First-principles data

GAM gives CaIO6Tl [P312, no. 149] a lowest q = 0 optical phonon frequency ν_opt (minus sign if imaginary) of 59.59 1/cm, an average electronic part of the relative permittivity of 3.917 and a static refractive index n(0) averaged over directions of 1.979.

DFT (PBEsol) predicts that CdCu2O2PbTe2 [Fmm2, no. 42] (at a pressure of 2 GPa) has a lowest q = 0 optical phonon frequency ν_opt (minus sign if imaginary) of 31.41 1/cm.

PET-OMat-S (machine-learned potential) predicts that Al7La2Mg [P-4m2, no. 115] has a lowest q = 0 optical phonon frequency ν_opt (minus sign if imaginary) of 57.64 1/cm.

DFT (r2SCAN) gives BeHg3S4 [P-43m, no. 215] a lowest q = 0 optical phonon frequency ν_opt (minus sign if imaginary) of 24.67 1/cm.

DFT (PBEsol) gives As4B3Ga [P3m1, no. 156] (lattice parameters set to B3GaP4 values) a lowest q = 0 optical phonon frequency ν_opt (minus sign if imaginary) of 42.84 1/cm.

PET-OMat-S (machine-learned potential) predicts that CoGaMoRh5 [Pmmm, no. 47] has a lowest q = 0 optical phonon frequency ν_opt (minus sign if imaginary) of 117.2 1/cm.

MACE-MPA-0+D3(BJ) (machine-learned potential) gives NaFeO6Cl [P312] (remark: doubtful: it relaxed to a cell whose proportions differ from the given one's by over 8%) a lowest q = 0 optical phonon frequency ν_opt (minus sign if imaginary) of 109.7 1/cm.

PET-OMAD-S (machine-learned potential) gives Br3Zn [C2, no. 5] a lowest q = 0 optical phonon frequency ν_opt (minus sign if imaginary) of 27.32 1/cm.